First-principles data

Compound, Method, Interfacial separation [angstrom]
Na(110) coating on rock salt-type NaF(001), r2SCAN+rVV10, 2.67
Cu(111) coating on monazite-type LaPO4(010), r2SCAN+rVV10, 2.06